DFT results

trigonal RbPdO$_6$Br [P312] by SevenNet-0+D3(BJ) (machine-learned potential) → lowest ω$_{opt}$(Γ) (< 0 if imaginary) 70.13 cm⁻¹